DFT results

TaPd5Ag2 (space group I4/mmm, No. 139)
functional: r²SCAN
average interband ε₂ between 800 and 2500 nm: 28

HfCoAl3 (space group Pnma, No. 62)
functional: r²SCAN
average interband ε₂ between 800 and 2500 nm: 30

BaZn2AlSi (space group Imm2, No. 44)
functional: r²SCAN
average interband ε₂ between 800 and 2500 nm: 22

LaMgAgGe2 (space group I-4m2)
functional: r²SCAN
average interband ε₂ between 800 and 2500 nm: 19

Ta3Mo2Pt (space group P4/mmm, No. 123)
functional: r²SCAN
average interband ε₂ between 800 and 2500 nm: 42

ordered Mg0.2Zn0.8Pt (space group P4/mmm, No. 123)
functional: r²SCAN
average interband ε₂ between 800 and 2500 nm: 20

Mg6PtAu (space group R-3m, No. 166)
functional: r²SCAN
average interband ε₂ between 800 and 2500 nm: 18

HfNiP (space group P63/mmc, No. 194)
functional: r²SCAN
average interband ε₂ between 800 and 2500 nm: 15